First-principles data

GGA-PBEsol run on Ni5O8 (1 0 0) in C2/m, #12, 4.5 Å thick film (remark: not the ground state) finished: E_surf = 0.64 J m⁻²
GGA-PBEsol run on GdCu (1 1 0) in Pm-3m, #221, 9.7 Å thick film finished: D(E) averaged from about 0.2 eV below to about 0.2 eV above EF = 1.127 states/eV per atom, spin polarisation in the vicinity of the Fermi level = -15.83 %, largest atomic spin magnetic moment = 7.022 μB
EAM (force field) run on Pd4Au5 in I4/mmm, (100) surface, 17.0 Å film finished: E_surf = 1.41 J m⁻²
MS2 run on GaAl5 in P-3m1, #164 finished: D(E) averaged from about 0.4 eV below to about 0.4 eV above EF = 0.404 states/eV per atom
vdW-DF3-opt1 run on CaZn2Bi2 (10-11) in P-3m1, #164, 10.4 Å thick film (remark: doubtful: it includes the strain energy of another functional's geometry) finished: E_surf = 0.37 J m⁻²
GGA-PBEsol run on SrBe2P2 in I4/mmm, #139, neutral V_P center, 25-site supercell, all Δμ = 0 relative to the elemental phases finished: formation energy = 3.00 eV
BEEF-vdW run on Li2MgCl4 in Cmmm, Sb substituting for Mg, 1 in 4 finished: total spin moment ms of the cell = 0.998 μB, largest atomic spin magnetic moment = 0.356 μB
GGA-PBEsol run on LaPdIn2, thin (001)-oriented layer, ca. 11 Å thick, outermost indium exchanged for zinc finished: WF = 3.91 eV
r2SCAN meta-GGA run on RbNaSe (1 0 0) in P4/nmm, #129, 4.8 Å thick film finished: calculated lowest direct band-gap energy E_dir = 1.922 eV
GGA-PBEsol run on Zr5FePt2 in Pbam, (100) surface, 10.7 Å film finished: calculated band gap = 0.00 eV
r2SCAN meta-GGA run on Y2InSn2 (1 0 0) in P4/mbm, #127, 7.7 Å thick film (remark: doubtful) finished: D(E) averaged from about 0.2 eV below to about 0.2 eV above EF = 0.441 states/eV per atom
HSE06 hybrid DFT run on TiPt (1 1 0) in P4/mmm, #123, 13.8 Å thick film finished: calculated band gap = 0.00 eV
PBE0 run on Cs2InBr2Cl3 in Fmm2 (remark: doubtful: it relaxed to a cell whose proportions differ from the given one's by over 8%) finished: calculated band gap = 5.40 eV
MACE-MPA-0 (machine-learned potential) run on Ti2HfCN2 in P-3m1, P substituting for N (site 3 of 3), 1 in 16 finished: ΔE_sub = 3.61 eV
HSE06 hybrid DFT run on PdNb2S6 in C2/m, #12, neutral V_Nb center, 27-site supercell, all Δμ = 0 relative to the elemental phases (remark: doubtful: it includes the strain energy of another functional's geometry) finished: formation energy = 7.12 eV
HSE06 hybrid DFT run on Rb2AsP2 in Fmmm, neutral P vacancy, 30-atom cell, from the pure elements finished: formation energy = 1.13 eV